Simulation summary

1. LiNbO3-type ZnGeO₃: DFT (r2SCAN) (remark: signs depend on the cell's orientation) NLO coefficient d31 0.76 pm/V, NLO coefficient d22 0.40 pm/V, NLO coefficient d33 -0.17 pm/V
2. tetragonal ordered CuIn₀.₅Al₀.₅S₂ (I4̄2m): DFT (r2SCAN) (remark: signs depend on the cell's orientation) NLO coefficient d14 5.82 pm/V
3. Ba5Ta2O10 (Cmc21): DFT (r2SCAN) (remark: signs depend on the cell's orientation) NLO coefficient d32 1.51 pm/V, NLO coefficient d31 -1.34 pm/V, NLO coefficient d33 -0.18 pm/V
4. orthorhombic ZrP₂S₆ (Fdd2): DFT (r2SCAN) (remark: signs depend on the cell's orientation) NLO coefficient d32 -19.5 pm/V, NLO coefficient d33 16.1 pm/V, NLO coefficient d31 -1.22 pm/V
5. orthorhombic Li₃AlGeO₅ (Pna2₁): DFT (r2SCAN) (remark: signs depend on the cell's orientation) NLO coefficient d33 -0.71 pm/V, NLO coefficient d32 0.27 pm/V, NLO coefficient d31 0.01 pm/V
6. GeS2 (I-42d): DFT (r2SCAN) (remark: signs depend on the cell's orientation) NLO coefficient d14 21.7 pm/V
7. monoclinic ordered MgSnAs₁.₅P₀.₅ (C2): DFT (r2SCAN) (remark: signs depend on the cell's orientation) NLO coefficient d16 72.1 pm/V, NLO coefficient d23 -66.5 pm/V, NLO coefficient d14 -57.4 pm/V, NLO coefficient d22 -0.29 pm/V
8. orthorhombic Mg₂ZnSeS₂ (Cmc2₁): DFT (r2SCAN) (remark: signs depend on the cell's orientation) NLO coefficient d33 3.54 pm/V, NLO coefficient d32 -2.17 pm/V, NLO coefficient d31 -1.82 pm/V
9. orthorhombic PNF₂ (Cmc2₁): DFT (r2SCAN) (remark: signs depend on the cell's orientation) NLO coefficient d33 2.15 pm/V, NLO coefficient d32 -0.70 pm/V, NLO coefficient d31 -0.22 pm/V
10. monoclinic CaMo₂O₇ (P2₁): DFT (r2SCAN) (remark: signs depend on the cell's orientation) NLO coefficient d16 -0.37 pm/V, NLO coefficient d14 0.09 pm/V, NLO coefficient d22 -0.06 pm/V, NLO coefficient d23 0.03 pm/V
11. rhombohedral Tb(HCO₂)₃ (R3m): DFT (r2SCAN) (remark: signs depend on the cell's orientation) NLO coefficient d22 2.12 pm/V, NLO coefficient d33 -0.57 pm/V, NLO coefficient d31 -0.18 pm/V
12. rhombohedral Li₇SbO₆ (R3): DFT (r2SCAN) (remark: signs depend on the cell's orientation) NLO coefficient d33 0.60 pm/V, NLO coefficient d22 -0.36 pm/V, NLO coefficient d31 0.14 pm/V, NLO coefficient d11 0.12 pm/V
13. orthorhombic Bi₂GeO₅ (Cmc2₁): DFT (r2SCAN) (remark: signs depend on the cell's orientation) NLO coefficient d32 -3.69 pm/V, NLO coefficient d31 -1.87 pm/V, NLO coefficient d33 -0.53 pm/V
14. wurtzite-derived CdGeN₂: DFT (r2SCAN) (remark: signs depend on the cell's orientation) NLO coefficient d32 -4.86 pm/V, NLO coefficient d33 3.88 pm/V, NLO coefficient d31 0.38 pm/V
15. monoclinic ZnMo₂O₇ (P2₁): DFT (r2SCAN) (remark: signs depend on the cell's orientation) NLO coefficient d22 2.34 pm/V, NLO coefficient d14 -0.67 pm/V, NLO coefficient d23 -0.55 pm/V, NLO coefficient d16 0.04 pm/V
16. layered perovskite Ca₃Ti₂O₇: DFT (r2SCAN) (remark: signs depend on the cell's orientation) NLO coefficient d33 -4.79 pm/V, NLO coefficient d32 -2.40 pm/V, NLO coefficient d31 -1.77 pm/V
17. rhombohedral ZnIn₂SnO₆ (R3): DFT (r2SCAN) (remark: signs depend on the cell's orientation) NLO coefficient d11 1.90 pm/V, NLO coefficient d31 0.89 pm/V, NLO coefficient d33 -0.62 pm/V, NLO coefficient d22 0.54 pm/V
18. cubic LiMgAs (F4̄3m): DFT (r2SCAN) (remark: signs depend on the cell's orientation) NLO coefficient d14 -16.3 pm/V
19. Li2SrSnS4 (I-42m): DFT (r2SCAN) (remark: signs depend on the cell's orientation) NLO coefficient d14 -7.99 pm/V
20. Ba2Sr3CaMg2Si4O16 (Pm): DFT (r2SCAN) (remark: signs depend on the cell's orientation) NLO coefficient d33 0.07 pm/V, NLO coefficient d32 -0.07 pm/V, NLO coefficient d12 -0.06 pm/V, NLO coefficient d13 -0.06 pm/V, NLO coefficient d11 -0.03 pm/V, NLO coefficient d31 -0.01 pm/V
21. rhombohedral AgSiP (R3m): DFT (r2SCAN) (remark: signs depend on the cell's orientation) NLO coefficient d33 -28.1 pm/V, NLO coefficient d31 -7.14 pm/V, NLO coefficient d22 6.60 pm/V
22. tetragonal Sr₄SbAsO (I4mm): DFT (r2SCAN) (remark: signs depend on the cell's orientation) NLO coefficient d33 6.20 pm/V, NLO coefficient d31 -5.02 pm/V
23. rhombohedral YBiTe₃ (R3m): DFT (r2SCAN) (remark: signs depend on the cell's orientation) NLO coefficient d33 -229 pm/V, NLO coefficient d22 204 pm/V, NLO coefficient d31 104 pm/V
24. orthorhombic Ca₂InAlS₅ (Cmc2₁): DFT (r2SCAN) (remark: signs depend on the cell's orientation) NLO coefficient d31 -3.72 pm/V, NLO coefficient d33 -3.13 pm/V, NLO coefficient d32 1.24 pm/V
25. triclinic ZnGa₂Te₃S (P1): DFT (r2SCAN) (remark: signs depend on the cell's orientation) NLO coefficient d31 6.91 pm/V, NLO coefficient d12 -6.37 pm/V, NLO coefficient d23 -6.06 pm/V, NLO coefficient d33 0.97 pm/V
26. rhombohedral Nd₂(C₃H₂O₆)₃·6H₂O (R32): DFT (r2SCAN) (remark: signs depend on the cell's orientation) NLO coefficient d11 1.04 pm/V
27. monoclinic SrHfGe₂O₇ (C2): DFT (r2SCAN) (remark: signs depend on the cell's orientation) NLO coefficient d23 0.77 pm/V, NLO coefficient d16 -0.67 pm/V, NLO coefficient d14 -0.67 pm/V, NLO coefficient d22 -0.26 pm/V
28. Sn3GeO5 (P21): DFT (r2SCAN) (remark: signs depend on the cell's orientation) NLO coefficient d14 2.57 pm/V, NLO coefficient d22 -1.17 pm/V, NLO coefficient d16 0.80 pm/V, NLO coefficient d23 -0.22 pm/V
29. monoclinic Bi₁₄Mo₅O₃₆ (C2): DFT (r2SCAN) (remark: signs depend on the cell's orientation) NLO coefficient d23 -1.46 pm/V, NLO coefficient d22 -0.98 pm/V, NLO coefficient d14 0.62 pm/V, NLO coefficient d16 0.23 pm/V
30. monoclinic KNdGeS₄ (P2₁): DFT (r2SCAN) (remark: signs depend on the cell's orientation) NLO coefficient d22 7.80 pm/V, NLO coefficient d16 -2.46 pm/V, NLO coefficient d23 -2.23 pm/V, NLO coefficient d14 0.38 pm/V
31. Sr3Ga3SbSi2O14 (P321): DFT (r2SCAN) (remark: signs depend on the cell's orientation) NLO coefficient d11 -0.85 pm/V
32. hexagonal BaZnOTe (P6₃mc): DFT (r2SCAN) (remark: signs depend on the cell's orientation) NLO coefficient d33 12.0 pm/V, NLO coefficient d31 -1.67 pm/V